DFT results

Task: estimate the HSE06 on r²SCAN geometries result for an O atom (bonded to 3 In and 1 Zn; 3.21 Å from the defect) at interstitial H (charge +1; as a hydroxyl; nearest metals In at 2.5 Å, In at 2.7 Å, In at 2.7 Å, Zn at 2.7 Å and Ga at 2.7 Å) in amorphous InGaZnO₄ generated with a cooling rate of 3 K/ps (remark: such values missed their lab check; a learned potential made the glass).
Answer: C_Q(¹⁷O) -2.40 MHz

Task: estimate the ωB97M-V//ωB97X-D3(BJ) result for the gas-phase dissociative electron attachment e⁻ + HfCl4(PH3) → HfCl4⁻ + PH3 (remark: not checked against measurements).
Answer: minimum energy thermochemically required for the reaction at 0 K -0.80 eV